Calculated properties

According to RPBE on rescaled r²SCAN geometries, P trapped at a vacancy of C in TaC (Fm-3m) (P next to 6 Ta, including the vacancy's formation, P taken from PH3 with release of H2, removed C referred to the pure element) (remark: not checked against measurements) has a solution energy (without zero-point energy) of 2.30 eV and a solution energy (with zero-point energy from r2SCAN) of 2.15 eV.
According to transition-state theory on HSE06-D3(BJ)//r²SCAN+rVV10 with a ωB97M-V cluster correction, the etch step (*O)2SiCl2 + Cl2(g) → (*O)SiCl3 + *OCl (Cl2 breaking the Si-O back bond; once the site has reacted with 1 HCl) on α-cristobalite SiO2(101) surface with a coverage of 4.9 Cl/nm² (lateral cell size: 1.63 nm²) (remark: r2SCAN+rVV10 missed its lab check on barriers; a lower path may exist) has a log10 of the rate of crossing the barrier in s⁻¹ (from the gas at 1 Torr, per free site, 25 °C) of -48.5, a log10 of the rate of crossing the barrier in s⁻¹ (from the gas at 1 Torr, per free site, 250 °C) of -26.8, a log10 of the rate of crossing the barrier in s⁻¹ (from the gas at 1 Torr, per free site, 600 °C) of -15.2, a log10 of the rate constant of crossing the barrier in s⁻¹ (from the adsorbed state, 25 °C) of -43.1, a log10 of the rate constant of crossing the barrier in s⁻¹ (from the adsorbed state, 250 °C) of -19.7 and a log10 of the rate constant of crossing the barrier in s⁻¹ (from the adsorbed state, 600 °C) of -7.3.
At the LAK on r²SCAN geometries level, InGaZnO4 in the R3m structure with 11.1% Re occupancy of the In positions (dopant density 1.4×10²¹ cm⁻³) (host crystal with unmixed Ga and Zn layers at its undoped r2SCAN lattice constants, regularly spaced neutral dopants, without spin-orbit effects) (remark: not checked against measurements) shows a shift of the valence band edge on doping (aligned at the host's cores) of 0.005 eV, a spectral weight kept by the valence band edge of 97 %, a share of the valence band edge on Re of 0.3 %, a spin splitting of the valence band edge (minority minus majority) of 0.007 eV, a shift of the conduction band edge on doping (aligned at the host's cores) of 0.032 eV and a spectral weight kept by the conduction band edge of 99 %.
According to HSE06 ΔSCF on r²SCAN+rVV10 geometries, a Pt atom (bonded to 8 C) of intact adsorbed Pt(MeCp)Me3 on Al2O3 (amorphous, 7.2 surface F per nm²) (surface coverage 0.90 nm⁻²) (remark: its lab check passed, but had no case like this; one small patch, and a learned potential made the glass; the surface is metastable, as it has a lower form; its calibration, in a metal, may not carry over; less sure for a transition metal in a compound) has a core-level Pt 4f7/2 binding energy (from the vacuum level of the adsorbate-free surface, calibrated to one measured line) of 79.82 eV.
According to rev-vdW-DF2, the reaction Ni(iPr-dad)2* → Ni(iPr-dad)* + iPr-dad* on Ni/Si-terminated NiSi(111) precovered with 2.6 H per nm² (1.54 nm² cell, iPr-dad: 1,4-diisopropyl-1,4-diazabutadiene) (remark: this method missed its lab check on clean surfaces' barriers; the layer rearranges into a higher form than its reference, and a lower one may exist; any barrier to entering the layer is left out; DFT didn't follow the whole path; the saddle is mainly another motion than the bond's breaking) has an energy of the transition state relative to the gas-phase reactant of -0.37 eV.
At the GGA-PBEsol level, grain boundary diffusion of H in bcc Mo along the Σ3(112)[1-10] symmetric tilt boundary (remark: the same calculation in r2SCAN missed its lab check) shows an energy of the substitutional H above the most stable state of H there of 2.20 eV and an energy of the interstitial H above the most stable state of H there of 0.00 eV.
At the r²SCAN on r²SCAN+rVV10 geometries level, a C atom (in C2H6N; bonded to 3 H and N; one of 2 alike) of the adsorbed product of the step W(NtBu)2(NMe2)2 → W(NtBu)2(NMe2)* + NMe2* on bare TiN(100) (coverage 0.86 per nm²) (remark: the product may have lower forms) shows a Bader charge of C (ground state) of 0.35 e and a range of the initial-state C 1s shifts over the like atoms (highest less lowest) of 0.25 eV.
At the r²SCAN molecular dynamics level, one impact of a neutral 50 eV Ar atom on restructured model of amorphous Si3N4 containing NH2 and NH (incident 55° off normal, on a line 1.34 Å from H 2.4 Å below the top and 1.36 Å from N 3.0 Å below the top, slab at 0 K, depth measured down from the highest host atom, negative above it) (remark: one trajectory, not a mean; a learned potential made the glass) shows a kinetic energy of the slab (at 151 fs) of 13.95 eV, a kinetic energy of the slab (at 191.5 fs) of 12.97 eV and a kinetic energy of the slab (at 273.4 fs) of 10.61 eV.
According to transition-state theory with Eckart tunneling on ωB97M-V//ωB97X-D3(BJ), the gas-phase reaction Hf(CH3O)(MeCp)2(CH3) + cyclo[OSiH2OSiH2OSiH2] → Hf(OSiH2OSiH2OSiH2(cyclo[C(CH3)CHCHCHCH]))(CH3O)(MeCp)(CH3) (second reactant: a molecular model of a siloxane ring of three Si; surface modeled: silica) (remark: not checked against measurements; a far lower saddle may exist) has a log10 of the reaction probability per collision (100 °C, high-pressure limit) of -29.4, a log10 of the reaction probability per collision (200 °C, high-pressure limit) of -24.6, a log10 of the reaction probability per collision (300 °C, high-pressure limit) of -21.5 and a log10 of the reaction probability per collision (400 °C, high-pressure limit) of -19.2.
According to HSE06 on r²SCAN geometries, an O atom (neighbours Zn at 1.99 Å (which has 4 O), Zn at 2.01 Å (4 O), In at 2.01 Å (3 O); 3.89 Å from the defect) at an O vacancy holding one H (charge 0; as H on metal; the missing O was bonded to 1 In and 2 Zn; nearest metals Zn at 1.6 Å, In at 2.1 Å, Zn at 2.3 Å, In at 2.9 Å and Zn at 3.4 Å) in amorphous In-Zn oxide (In:Zn = 1:1) (remark: not checked against measurements; a learned potential made the glass; this form is never the stable one in HSE06) has an isotropic ¹⁷O hyperfine coupling of -19.3 MHz, a principal ¹⁷O hyperfine value (smallest in size) of -5.8 MHz, a principal ¹⁷O hyperfine value (middle in size) of -6.5 MHz and a principal ¹⁷O hyperfine value (largest in size) of -45.6 MHz.
At the HSE level, carbon incorporated on the gallium sublattice in AlAs8Ga7 (F-43m) (ordered compound, not a random alloy, Wyckoff site 4a, 4 × As at d_avg = 2.46 Å, Δμ_i = 0 for every element i (relative to the pure element)) (remark: not checked against measurements) shows a formation energy with Fermi level in mid gap of 4.91 eV, a most stable charge with Fermi level in mid gap of 1 e, a formation energy with Fermi level at valence band top (charge +1) of 4.17 eV, a formation energy with Fermi level at valence band top (charge 0) of 5.33 eV and a formation energy with Fermi level at valence band top (charge -1) of 6.67 eV.
At the r²SCAN molecular dynamics level, the recoil ejection of W from the surface of initially bare W(110), then modified (added H: 21.2 per nm²) (kick along the outward normal to the W atom, which has 10 W-W and 4 W-H bonds to the surface and lies 1.21 Å below the highest atom, 0.85 nm² cell at 0 K, one trajectory after a recoil of 10.82 eV, the departing fragment being the kicked atoms with any ligands that hung on them, less any that have broken away) shows a rise of the departing fragment (at 16.19 fs) of 0.53 Å, a rise of the departing fragment (at 33.79 fs) of 1.05 Å, a rise of the departing fragment (at 51.39 fs) of 1.52 Å, a rise of the departing fragment (at 73.39 fs) of 2.04 Å, a rise of the departing fragment (at 99.79 fs) of 2.54 Å and a rise of the departing fragment (at 137.19 fs) of 3.02 Å.